1. zircon-type HfSiO4, phosphorus–fluorine complex (P(Si)–F(O)), global-minimum configuration found for each charge state: HSE06 (remark: not checked against measurements) change in formation energy at a hydrostatic volume change of -1.5% (charge -4, Fermi level at the valence band top) 355 meV, change in formation energy at a hydrostatic volume change of +1.5% (charge -4, Fermi level at the valence band top) -397 meV, change in formation energy at -2% biaxial strain in the (001) plane (charge -4, Fermi level at the valence band top) 360 meV, change in formation energy at +2% biaxial strain in the (001) plane (charge -4, Fermi level at the valence band top) -575 meV, change in formation energy at -1% strain under uniaxial stress along [100] in the most favourable orientation (charge -4, Fermi level at the valence band top) 56 meV, change in formation energy at +1% strain under uniaxial stress along [100] in the most favourable orientation (charge -4, Fermi level at the valence band top) -160 meV
2. alpha-GaN, vacancy–tin complex (V(N)–Sn(Ga)), global-minimum configuration found for each charge state: HSE06 (remark: not checked against measurements) change in formation energy at a hydrostatic volume change of -1.5% (charge +1, Fermi level at the valence band top) 87 meV, change in formation energy at a hydrostatic volume change of +1.5% (charge +1, Fermi level at the valence band top) -96 meV, change in formation energy at +2% biaxial strain in the (001) plane (charge +1, Fermi level at the valence band top) -132 meV, change in formation energy at -1% strain under uniaxial stress along [100] in the most favourable orientation (charge +1, Fermi level at the valence band top) 15 meV, change in formation energy at +1% strain under uniaxial stress along [100] in the most favourable orientation (charge +1, Fermi level at the valence band top) -62 meV
3. rhombohedral AlLaO3, aluminum-site chromium (Cr(Al)), global-minimum configuration found for each charge state: HSE06 (remark: rough, as the host's stress is far from linear; the supercell may bias an open shell's anisotropy; not checked against measurements) change in formation energy at a hydrostatic volume change of -1.5% (charge 0) 84 meV, change in formation energy at a hydrostatic volume change of +1.5% (charge 0) -80 meV, change in formation energy at +2% biaxial strain in the (001) plane (charge 0) -191 meV, change in formation energy at -1% strain under uniaxial stress along [100] in the most favourable orientation (charge 0) 16 meV, change in formation energy at +1% strain under uniaxial stress along [100] in the most favourable orientation (charge 0) -24 meV
4. zinc-blende BAs, boron-site titanium (Ti(B)), global-minimum configuration found for each charge state: HSE06 (remark: not checked against measurements) change in formation energy at a hydrostatic volume change of -1.5% (charge +1, Fermi level at the valence band top) 194 meV, change in formation energy at a hydrostatic volume change of +1.5% (charge +1, Fermi level at the valence band top) -192 meV, change in formation energy at -2% biaxial strain in the (001) plane in the most favourable orientation (charge +1, Fermi level at the valence band top) 472 meV, change in formation energy at +2% biaxial strain in the (001) plane in the most favourable orientation (charge +1, Fermi level at the valence band top) -222 meV, change in formation energy at -1% strain under uniaxial stress along [110] in the most favourable orientation (charge +1, Fermi level at the valence band top) 87 meV, change in formation energy at +1% strain under uniaxial stress along [110] in the most favourable orientation (charge +1, Fermi level at the valence band top) -124 meV
5. zinc-blende SiGe (F-43m), silicon-site gold (Au(Si)), ordered alloy, ground-state structure in each charge state: HSE06 (remark: the spin is unsure; not checked against measurements) change in formation energy at a hydrostatic volume change of -1.5% (charge 0) 41 meV, change in formation energy at a hydrostatic volume change of +1.5% (charge 0) -42 meV, change in formation energy at -2% biaxial strain in the (001) plane in the most favourable orientation (charge 0) -194 meV, change in formation energy at +2% biaxial strain in the (001) plane in the most favourable orientation (charge 0) -299 meV, change in formation energy at +1% strain under uniaxial stress along [110] in the most favourable orientation (charge 0) -114 meV
6. monoclinic HfO2 (P21/c), Mg on Hf's site next to Y on Hf's site, in its lowest form at each charge: HSE06 (remark: not checked against measurements) change in formation energy at a hydrostatic volume change of -1.5% (charge -1, Fermi level at the valence band top) 140 meV, change in formation energy at a hydrostatic volume change of +1.5% (charge -1, Fermi level at the valence band top) -104 meV, change in formation energy at -2% biaxial strain in the (001) plane (charge -1, Fermi level at the valence band top) 309 meV, change in formation energy at +2% biaxial strain in the (001) plane (charge -1, Fermi level at the valence band top) -352 meV, change in formation energy at -1% strain under uniaxial stress along [100] (charge -1, Fermi level at the valence band top) 134 meV, change in formation energy at +1% strain under uniaxial stress along [100] (charge -1, Fermi level at the valence band top) -134 meV
7. corundum (Al2O3), hydrogen–zirconium complex (H(i)–Zr(Al)), global-minimum configuration found for each charge state: HSE06 (remark: the supercell may bias an open shell's anisotropy; not checked against measurements) change in formation energy at a hydrostatic volume change of -1.5% (charge -1, Fermi level at the valence band top) 384 meV, change in formation energy at a hydrostatic volume change of +1.5% (charge -1, Fermi level at the valence band top) -374 meV, change in formation energy at -2% biaxial strain in the (001) plane (charge -1, Fermi level at the valence band top) 988 meV, change in formation energy at +2% biaxial strain in the (001) plane (charge -1, Fermi level at the valence band top) -1153 meV, change in formation energy at -1% strain under uniaxial stress along [100] in the most favourable orientation (charge -1, Fermi level at the valence band top) 160 meV, change in formation energy at +1% strain under uniaxial stress along [100] in the most favourable orientation (charge -1, Fermi level at the valence band top) -217 meV
8. CuAu-type GaInAs2, vacancy–tellurium complex (V(In)–Te(As)), ordered alloy, ground-state structure in each charge state: HSE06 (remark: not checked against measurements) change in formation energy at a hydrostatic volume change of -1.5% (charge -1, Fermi level at the valence band top) -106 meV, change in formation energy at a hydrostatic volume change of +1.5% (charge -1, Fermi level at the valence band top) 87 meV, change in formation energy at -2% biaxial strain in the (001) plane (charge -1, Fermi level at the valence band top) -380 meV, change in formation energy at -1% strain under uniaxial stress along [100] of the tetragonal cell in the most favourable orientation (charge -1, Fermi level at the valence band top) -162 meV, change in formation energy at +1% strain under uniaxial stress along [100] of the tetragonal cell in the most favourable orientation (charge -1, Fermi level at the valence band top) 8 meV
9. 4H-SiC (P6_3mc), nitrogen–phosphorus complex (N(i)–P(Si)), global-minimum configuration found for each charge state: HSE06 (remark: the pair may not be bound; not checked against measurements) change in formation energy at a hydrostatic volume change of -1.5% (charge +2, Fermi level at the valence band top) 180 meV, change in formation energy at a hydrostatic volume change of +1.5% (charge +2, Fermi level at the valence band top) -172 meV, change in formation energy at -2% biaxial strain in the (001) plane (charge +2, Fermi level at the valence band top) 599 meV, change in formation energy at +2% biaxial strain in the (001) plane (charge +2, Fermi level at the valence band top) -310 meV, change in formation energy at -1% strain under uniaxial stress along [100] in the most favourable orientation (charge +2, Fermi level at the valence band top) 133 meV, change in formation energy at +1% strain under uniaxial stress along [100] in the most favourable orientation (charge +2, Fermi level at the valence band top) -110 meV
10. cubic BN, carbon–beryllium complex (C(B)–Be(B)), global-minimum configuration found for each charge state: HSE06 (remark: the pair may not be bound; a charge isn't stable at this strain; not checked against measurements) change in formation energy at a hydrostatic volume change of -1.5% (charge -2, Fermi level at the valence band top) 248 meV, change in formation energy at -2% biaxial strain in the (001) plane in the most favourable orientation (charge -2, Fermi level at the valence band top) 159 meV, change in formation energy at +2% biaxial strain in the (001) plane in the most favourable orientation (charge -2, Fermi level at the valence band top) -989 meV
11. alpha-quartz SiO2, fluorine–zirconium complex (F(i)–Zr(Si)), global-minimum configuration found for each charge state: HSE06 (remark: the supercell may bias an open shell's anisotropy; not checked against measurements) change in formation energy at a hydrostatic volume change of -1.5% (charge 0) 87 meV, change in formation energy at a hydrostatic volume change of +1.5% (charge 0) -76 meV, change in formation energy at -2% biaxial strain in the (001) plane (charge 0) 198 meV, change in formation energy at +2% biaxial strain in the (001) plane (charge 0) -138 meV, change in formation energy at -1% strain under uniaxial stress along [100] in the most favourable orientation (charge 0) 12 meV, change in formation energy at +1% strain under uniaxial stress along [100] in the most favourable orientation (charge 0) -69 meV
12. wurtzite ZnO (P63mc), Rh on Zn's site, in its lowest form at each charge: HSE06 (remark: not checked against measurements) change in formation energy at a hydrostatic volume change of -1.5% (charge 0) 78 meV, change in formation energy at a hydrostatic volume change of +1.5% (charge 0) -75 meV, change in formation energy at -2% biaxial strain in the (001) plane (charge 0) 100 meV, change in formation energy at +2% biaxial strain in the (001) plane (charge 0) -119 meV, change in formation energy at -1% strain under uniaxial stress along [100] in the most favourable orientation (charge 0) 15 meV, change in formation energy at +1% strain under uniaxial stress along [100] in the most favourable orientation (charge 0) -17 meV
13. zinc-blende ZnS (F-43m), zinc-site gold (Au(Zn)), global-minimum configuration found for each charge state: HSE06 (remark: not checked against measurements) change in formation energy at a hydrostatic volume change of -1.5% (charge 0) 38 meV, change in formation energy at a hydrostatic volume change of +1.5% (charge 0) -36 meV, change in formation energy at -2% biaxial strain in the (001) plane in the most favourable orientation (charge 0) -25 meV, change in formation energy at +2% biaxial strain in the (001) plane in the most favourable orientation (charge 0) -157 meV, change in formation energy at -1% strain under uniaxial stress along [110] in the most favourable orientation (charge 0) -14 meV, change in formation energy at +1% strain under uniaxial stress along [110] in the most favourable orientation (charge 0) -47 meV
14. bixbyite In2O3, nitrogen–germanium complex (N(O)–Ge(In)), global-minimum configuration found for each charge state: HSE06 (remark: the supercell may bias an open shell's anisotropy; not checked against measurements) change in formation energy at a hydrostatic volume change of -1.5% (charge +3, Fermi level at the valence band top) 66 meV, change in formation energy at a hydrostatic volume change of +1.5% (charge +3, Fermi level at the valence band top) -74 meV, change in formation energy at -2% biaxial strain in the (001) plane in the most favourable orientation (charge +3, Fermi level at the valence band top) -46 meV, change in formation energy at +2% biaxial strain in the (001) plane in the most favourable orientation (charge +3, Fermi level at the valence band top) -159 meV, change in formation energy at -1% strain under uniaxial stress along [110] in the most favourable orientation (charge +3, Fermi level at the valence band top) -41 meV, change in formation energy at +1% strain under uniaxial stress along [110] in the most favourable orientation (charge +3, Fermi level at the valence band top) -74 meV
15. beta-Ga2O3, gallium-site iridium (Ir(Ga)), global-minimum configuration found for each charge state: HSE06 (remark: the supercell may bias an open shell's anisotropy; not checked against measurements) change in formation energy at a hydrostatic volume change of -1.5% (charge +1, Fermi level at the valence band top) 46 meV, change in formation energy at a hydrostatic volume change of +1.5% (charge +1, Fermi level at the valence band top) -43 meV, change in formation energy at -2% biaxial strain in the (001) plane (charge +1, Fermi level at the valence band top) 87 meV, change in formation energy at +2% biaxial strain in the (001) plane (charge +1, Fermi level at the valence band top) -1 meV, change in formation energy at -1% strain under uniaxial stress along [100] (charge +1, Fermi level at the valence band top) -5 meV, change in formation energy at +1% strain under uniaxial stress along [100] (charge +1, Fermi level at the valence band top) 8 meV
16. rutile SnO2, tin-site osmium (Os(Sn)), global-minimum configuration found for each charge state: HSE06 (remark: the supercell may bias an open shell's anisotropy; not checked against measurements) change in formation energy at a hydrostatic volume change of -1.5% (charge 0) -70 meV, change in formation energy at a hydrostatic volume change of +1.5% (charge 0) 69 meV, change in formation energy at -2% biaxial strain in the (001) plane (charge 0) -174 meV, change in formation energy at +2% biaxial strain in the (001) plane (charge 0) 171 meV, change in formation energy at -1% strain under uniaxial stress along [100] (charge 0) -18 meV, change in formation energy at +1% strain under uniaxial stress along [100] (charge 0) 18 meV